DFT results

Calculations on Ca-Ti co-doped wurtzite AlN with 8.33% Ca and 8.33% Ti on the cation sites ((0001) film at 0% biaxial strain, one quasi-random Al40Ca4Ti4N48 cell, single domain) with r2SCAN (remark: not checked against measurements) yield an e$_{33}$ of 1.62 C/m2, an e$_{31}$ of -0.52 C/m2, an e$_{15}$ of -0.30 C/m2 and an effective piezoelectric stress coefficient e$_{31}$,f of a clamped film of -1.15 C/m2.

Calculations on the reaction SiH2F* → SiHF* + H* on Rh(211) with harmonic transition-state theory on optB88-vdW//rev-vdW-DF2 (remark: the same calculation in rev-vdW-DF2 missed its lab check on barriers) yield a lg(k$_{rev}$/s⁻¹) at 300 °C, site-normalised, unit coverages of 7.9.

With transition-state theory on HSE06-D3(BJ)//r2SCAN+rVV10, we obtain for the reaction SiHCl3(g) → SiHCl2* + Cl* (dissociative adsorption; the two halves go to the two atoms of one dimer) at whichever two nearby dimer atoms give the lowest path (bare Ge and bare Ge) on clean Si(001)-(2×1) with its surface layer replaced by Ge (2.36 nm² cell) (remark: r2SCAN+rVV10 missed its lab check on barriers) a common logarithm of the rate constant in s⁻¹ for the adsorbed reactant to cross the barrier at 800 °C of 10.0 and a common logarithm of the rate constant in s⁻¹ for the adsorbed reactant to cross the barrier at 1000 °C of 10.3.

Calculations on Sr-substituted wurtzite ZnO (25% cation-site substitution) (stress-free, one quasi-random Zn36Sr12O48 cell) with r2SCAN+rVV10 yield a unit-cell volume per cation site of 26.70 Å3, a lattice parameter ratio c/a of 1.577 and a ū (cell-averaged internal parameter) of 0.3868.